Simulation summary

MgPd$_2$Cu, (110) slab, ~11 Å thick, outermost Cu replaced by Mn by WC → net magnetization 0.4 μB/atom
TaMnNiRh5 (Pmmm) by DFT-r2SCAN → net magnetization 0.5 μB/atom
TiIn, (001) slab, thickness ≈ 10 Å, indexed as {10-10} in the underlying hexagonal cell, Cd substituted for the outermost In by DFT-r2SCAN → net magnetization 0.8 μB/atom
(100)-oriented MnCoGa surface (#107), 7.4-Å-thick slab by DFT-PBEsol → net magnetization 1.5 μB/atom
ErZn, (110) slab, ~7 Å thick, outermost Er replaced by Lu by DFT-r2SCAN (remark: doubtful) → net magnetization 0.5 μB/atom
(110)-oriented CrFeSb$_4$ surface (#10), 5.5-Å-thick slab by DFT-PBEsol → net magnetization 0.3 μB/atom
Rh5CoAl4 (P4/mmm), (110) surface, 6.3 Å film by N12 → net magnetization 0.3 μB/atom
FePt$_2$ (#141) by DFT-PBEsol → net magnetization 1.2 μB/atom